DFT results

With ωB97X-D3(BJ), we obtain for the transition state of the gas-phase protolysis SiH(N(CH3)2)3 + N2H4 → SiH(N(CH3)2)2(NHNH2) + HN(CH3)2 (singlet reaction channel) a bond-breaking Si···N distance of 1.94 Å, a Mayer bond order (MBO) of the Si–N bond being broken of 0.72, a bond-breaking H···N distance of 1.32 Å, a Mayer bond order (MBO) of the H–N bond being broken of 0.44, a d(Si–N) of the forming bond of 2.01 Å and a Mayer bond order of the forming Si-N bond of 0.75.
With B3LYP-D4/C-PCM, we obtain for the third transition state of H2PO4⁻ attack on the silicon nitride model cluster Si(NHSiH3)(NH2)2-NHSiH3 in aqueous solution (Si–N cleavage pathway) (3 further explicit waters, etchant at 1 mol/L, associative path; at this point: Si-N breaks) a Si(central)–N(leaving) bond length of 2.637 Å and a modulus of the imaginary frequency ω_i of 107 cm^-1.
Calculations on the second intermediate in the aqueous cleavage of the Si-N bond of Si(CH3)(NH2)2-NHSiH3 (a cluster model of SiCN) by HO2⁻ (keeping its O-O bond) (3 further explicit waters, etchant at 1 mol/L, associative path; at this point: adduct) with B3LYP-D4/C-PCM yield a Si(central)–N(leaving) bond length of 2.111 Å, a d(Si–O) of the new bond of 1.813 Å and an angle of the new bond relative to the bond to the leaving group of 179 °.
With B3LYP-D4/C-PCM, we obtain for the intermediate minimum along the Si-N bond cleavage of SiF3-NHSi(CH3)3 (a model cluster of SiCN) by HF with H3O⁺ in aqueous solution (3 further explicit waters, etchant at 1 mol/L, its parts already together, associative path; at this point: adduct) a Si(central)–N(leaving) bond length of 1.898 Å.
Calculations on the third intermediate in the aqueous cleavage of the Si-N bond of Si(OSiH3)2(NH2)-NHSiH3 (a cluster model of silicon oxynitride) by two HF (3 further explicit waters, etchant at 1 mol/L, its parts already together, associative path; at this point: adduct) with B3LYP-D4/C-PCM yield a Si(central)–N(leaving) bond length of 1.950 Å.
With B3LYP-D4/C-PCM, we obtain for the fifth transition state in the aqueous cleavage of the Si-N bond of Si(NH2)F2-NHSiH3 (a cluster model of silicon nitride) by F⁻ with NH4⁺ (3 further explicit waters, etchant at 1 mol/L, its parts already together, associative path; at this point: Si-N breaks) a Si(central)–N(leaving) bond length of 2.972 Å and a modulus of the imaginary frequency ω_i of 74 cm^-1.
Calculations on the second intermediate in the aqueous cleavage of the Si-N bond of Si(NHSiH3)2(NH2)-NH2 (a cluster model of silicon nitride) by OH⁻ with N(CH3)4⁺ (3 further explicit waters, etchant at 1 mol/L, its parts already together, associative path; at this point: adduct) with B3LYP-D4/C-PCM yield a Si(central)–N(leaving) bond length of 2.038 Å, a d(Si–O) of the new bond of 1.763 Å and an angle of the new bond relative to the bond to the leaving group of 178 °.
Calculations on the second transition state in the aqueous cleavage of the Si-N bond of Si(NHSiH3)2(OH)-NHSiH3 (a cluster model of silicon nitride) by acetic acid (3 further explicit waters, etchant at 1 mol/L, associative path; at this point: Si-N breaks) with B3LYP-D4/C-PCM yield a Si(central)–N(leaving) bond length of 2.454 Å and a modulus of the imaginary frequency ω_i of 118 cm^-1.
Calculations on the transition state of the gas-phase ligand exchange W((CH3)3CN)2(N(CH3)2)2 + Si2H6 → WH((CH3)3CN)2(N(CH3)2) + CH3N(CH3)SiH2SiH3 (singlet path) with ωB97X-D3(BJ) yield a d(Si–N) of the forming bond of 1.97 Å and a Mayer bond order of the forming Si-N bond of 0.60.
With B3LYP-D4/C-PCM, we obtain for the second intermediate in the aqueous cleavage of the Si-N bond of Si(NHSiH3)2(OH)-NHSiH3 (a cluster model of silicon nitride) by HO2⁻ (keeping its O-O bond) (3 further explicit waters, etchant at 1 mol/L, associative path; at this point: adduct) a Si(central)–N(leaving) bond length of 1.737 Å.
With B3LYP-D4/C-PCM, we obtain for the fourth transition state in the aqueous cleavage of the Si-N bond of SiF2-NH in the ring SiF2NH(SiH2NH)3 (a cluster model of silicon nitride) by OH⁻ (3 further explicit waters, etchant at 1 mol/L, associative path; at this point: Si-N breaks and H transfer) a Si(central)–N(leaving) bond length of 2.397 Å and a modulus of the imaginary frequency ω_i of 195 cm^-1.
With B3LYP-D4/C-PCM, we obtain for the second intermediate in the aqueous cleavage of the Si-N bond of SiF3-N(SiH3)2 (a cluster model of silicon nitride) by water (6 further explicit waters, in pure water, associative path; at this point: adduct) a Si(central)–N(leaving) bond length of 1.743 Å, a d(Si–O) of the new bond of 1.666 Å and an angle of the new bond relative to the bond to the leaving group of 124 °.
With B3LYP-D4/C-PCM, we obtain for the third intermediate in the aqueous cleavage of the Si-N bond of SiF3-NHSi(CH3)3 (a cluster model of SiCN) by water (helped by H3PO4) (3 further explicit waters, etchant at 1 mol/L, associative path; at this point: adduct) a Si(central)–N(leaving) bond length of 1.916 Å.
Calculations on the third intermediate (INT3) in the aqueous cleavage of the Si-N bond of Si(NH2)2(OH)-NHSiH3, a silicon nitride cluster model, by the HF2⁻ anion (4 further explicit waters, etchant at 1 mol/L, associative path; at this point: adduct) with B3LYP-D4/C-PCM yield a Si(central)–N(leaving) bond length of 2.098 Å, a d(Si–F) of the new bond of 1.704 Å and an angle of the new bond relative to the bond to the leaving group of 178 °.
With B3LYP-D4/C-PCM, we obtain for the first intermediate in the aqueous cleavage of the Si-N bond of SiF3-NHCH3 (a cluster model of SiCN) by acid hydrolysis with H3O⁺ (3 further explicit waters, etchant at 1 mol/L, associative path; at this point: adduct) a Si(central)–N(leaving) bond length of 1.911 Å, a d(Si–O) of the new bond of 1.761 Å and an angle of the new bond relative to the bond to the leaving group of 176 °.
With B3LYP-D4/C-PCM, we obtain for the third intermediate in the aqueous cleavage of the Si-N bond of Si(OSiH3)2(NH2)-NHSiH3 (a cluster model of silicon oxynitride) by HF with HCl (3 further explicit waters, etchant at 1 mol/L, its parts already together, associative path; at this point: adduct) a Si(central)–N(leaving) bond length of 1.952 Å, a d(Si–F) of the new bond of 1.703 Å and an angle of the new bond relative to the bond to the leaving group of 88 °.
Calculations on the transition state of the gas-phase ligand exchange Ir(Me-amd)(CO)2 + SiH3N(CH3)2 → Ir(N(CH3)2)(CO)2 + SiH3N(C(CH3)(NCH3))(CH3) (singlet path, step 1 of 2; Me-amd: N,N'-dimethylacetamidinate) with ωB97X-D3(BJ) yield a Si–N distance (bond formed in the reaction) of 2.71 Å and a Si-N Mayer bond order (bond formed by the reaction) of 0.09.
With B3LYP-D4/C-PCM, we obtain for intermediate IM1 of aqueous-phase Si–N cleavage by H3PO4 in the Si3N4 model cluster SiF3-N(SiH3)2 (6 further explicit waters, etchant at 1 mol/L, associative path; at this point: adduct) a Si(central)–N(leaving) bond length of 1.735 Å, a d(Si–O) of the new bond of 1.688 Å and an angle of the new bond relative to the bond to the leaving group of 121 °.
Calculations on the first intermediate in the cleavage of the Si–N bond of the SiCN cluster model Si(CH3)2(NH2)-NHSiH3 by H2PO4⁻ in water (3 further explicit waters, etchant at 1 mol/L, associative path; at this point: adduct) with B3LYP-D4/C-PCM yield a Si(central)–N(leaving) bond length of 1.761 Å, a d(Si–O) of the new bond of 1.797 Å and an angle of the new bond relative to the bond to the leaving group of 88 °.
Calculations on the first transition state in the aqueous cleavage of the Si-N bond of Si(NH2)3-N(SiH3)2 (a cluster model of silicon nitride) by H2O2 (keeping its O-O bond) (3 further explicit waters, etchant at 1 mol/L, associative path; at this point: Si-O forms) with B3LYP-D4/C-PCM yield a Si(central)–N(leaving) bond length of 1.726 Å, a modulus of the imaginary frequency ω_i of 64 cm^-1, an incipient Si–O bond length of 2.505 Å and an entering group–reaction centre–leaving group angle of 80 °.
Calculations on the first intermediate in the aqueous cleavage of the Si-N bond of Si(NH2)(OH)2-NHSiH3 (a cluster model of silicon nitride) by F⁻ with NH4⁺ (3 further explicit waters, etchant at 1 mol/L, its parts already together, associative path; at this point: adduct) with B3LYP-D4/C-PCM yield a Si(central)–N(leaving) bond length of 1.745 Å, a d(Si–F) of the new bond of 1.776 Å and an angle of the new bond relative to the bond to the leaving group of 88 °.
Calculations on the fourth intermediate in the aqueous cleavage of the Si-N bond of SiF2-NH in the ring SiF2NH(SiH2NH) (a cluster model of silicon nitride) by H3PO4 (3 further explicit waters, etchant at 1 mol/L, associative path; at this point: adduct) with B3LYP-D4/C-PCM yield a Si(central)–N(leaving) bond length of 2.003 Å.
Calculations on the ninth transition state in the aqueous cleavage of the Si-N bond of Si(NH2)3-N(SiH3)2 (a cluster model of silicon nitride) by HF with H3PO4 (3 further explicit waters, etchant at 1 mol/L, its parts already together, associative path; at this point: H transfer) with B3LYP-D4/C-PCM yield a Si(central)–N(leaving) bond length of 1.914 Å and a modulus of the imaginary frequency ω_i of 1035 cm^-1.
Calculations on the second transition state in the aqueous cleavage of the Si-N bond of SiF3-NHSiF3 (a cluster model of silicon nitride) by acid hydrolysis with H3O⁺ (3 further explicit waters, etchant at 1 mol/L, associative path; at this point: H transfer) with B3LYP-D4/C-PCM yield a Si(central)–N(leaving) bond length of 1.729 Å and a modulus of the imaginary frequency ω_i of 208 cm^-1.
With B3LYP-D4/C-PCM, we obtain for the first intermediate in the aqueous cleavage of the Si-N bond of Si(NH2)2-NH in the ring Si(NH2)2NH(SiH2NH)3 (a cluster model of silicon nitride) by HF with H3O⁺ (3 further explicit waters, etchant at 1 mol/L, its parts already together, associative path; at this point: adduct) a Si(central)–N(leaving) bond length of 1.719 Å, a d(Si–O) of the new bond of 1.853 Å and an angle of the new bond relative to the bond to the leaving group of 92 °.
With B3LYP-D4/C-PCM, we obtain for the first transition state in the aqueous cleavage of the Si-N bond of Si(OH)3-NHSiH3 (a cluster model of silicon nitride) by HF (4 further explicit waters, etchant at 1 mol/L, associative path; at this point: Si-F forms) a Si(central)–N(leaving) bond length of 1.873 Å, a modulus of the imaginary frequency ω_i of 129 cm^-1, an incipient Si–F bond length of 2.441 Å and an entering group–reaction centre–leaving group angle of 180 °.
With B3LYP-D4/C-PCM, we obtain for the second intermediate in the aqueous cleavage of the Si-N bond of SiF2-NH in the ring SiF2NH(SiH2NH)3 (a cluster model of silicon nitride) by F⁻ (3 further explicit waters, etchant at 1 mol/L, associative path; at this point: adduct) a Si(central)–N(leaving) bond length of 1.714 Å, a d(Si–O) of the new bond of 1.665 Å and an angle of the new bond relative to the bond to the leaving group of 128 °.
With B3LYP-D4/C-PCM, we obtain for the fourth transition state in the aqueous cleavage of the Si-N bond of Si(OSiH3)(NH2)2-NHSiH3 (a cluster model of silicon oxynitride) by HF with HCl (3 further explicit waters, etchant at 1 mol/L, its parts already together, associative path; at this point: Si-N breaks) a Si(central)–N(leaving) bond length of 2.979 Å and a modulus of the imaginary frequency ω_i of 52 cm^-1.
Calculations on the first intermediate in the aqueous cleavage of the Si-N bond of Si(NH2)2(OH)-NH2 (a cluster model of silicon nitride) by H2F3⁻ (3 further explicit waters, etchant at 1 mol/L, associative path; at this point: adduct) with B3LYP-D4/C-PCM yield a Si(central)–N(leaving) bond length of 1.719 Å, a d(Si–F) of the new bond of 1.718 Å and an angle of the new bond relative to the bond to the leaving group of 92 °.
With B3LYP-D4/C-PCM, we obtain for the fourth transition state in the aqueous cleavage of the Si-N bond of SiF3-NHSiH3 (a cluster model of silicon nitride) by HF2⁻ with NH4⁺ (3 further explicit waters, etchant at 1 mol/L, its parts already together, associative path; at this point: 2 H transfers) a Si(central)–N(leaving) bond length of 1.978 Å and a modulus of the imaginary frequency ω_i of 483 cm^-1.
With ωB97X-D3(BJ), we obtain for the reactant complex of the gas-phase ligand exchange SiH(N(CH3)2)3 + BH3 → SiH2(N(CH3)2)2 + BH2N(CH3)2 (singlet) a r_Si–N (bond cleaved in the reaction) of 1.83 Å, a silicon-nitrogen bond order from Mayer analysis for the bond that the reaction breaks of 0.81, a r_B–H (bond cleaved in the reaction) of 1.22 Å, a boron-hydrogen bond order from Mayer analysis for the bond that the reaction breaks of 0.94, a Si–H distance (bond formed in the reaction) of 2.93 Å and a Si-H Mayer bond order (bond formed by the reaction) of 0.03.
Calculations on the fourth transition state for breaking the Si-N bond of Si(NH2)2F-NHSiH3 by HF2⁻ in water, with Si(NH2)2F-NHSiH3 as a cluster model of silicon nitride (6 further explicit waters, etchant at 1 mol/L, associative path; at this point: 2 H transfers) with B3LYP-D4/C-PCM yield a Si(central)–N(leaving) bond length of 1.945 Å and a modulus of the imaginary frequency ω_i of 974 cm^-1.